First-principles data

Crystal; Case; Theory; Remark; Result
amorphous In-Zn-O with In:Zn = 1:3; "O atom (bonded to 4 Zn; 1.59 Å from the defect) at interstitial H (charge -1; as a hydroxyl; nearest metals Zn at 2.2 Å, Zn at 2.4 Å, Zn at 2.5 Å, Zn at 2.5 Å and Zn at 2.6 Å)"; HSE06 on r2SCAN geometries; "such values missed their lab check; a learned potential made the glass; it may ionize in a larger cell; metals trap two of the electrons, and in HSE06 such forms are almost never as stable as charge +1"; C_Q(¹⁷O) -1.38 MHz
bare AlN(10-10); "surface N atom (bonded to 3 Al, and to B of the adsorbate; level with the adsorbate-free surface's top heavy atom) beside reacted B2H6 (rearranged), coverage 1.08 per nm²"; PBEsol ΔSCF on r2SCAN+rVV10 geometries; "its lab check passed, but had no case like this; other products may be lower"; "BE(N 1s) relative to E_vac of the surface prior to adsorption (single-line experimental calibration) 401.87 eV; N 1s CLS relative to the substrate component 0.51 eV"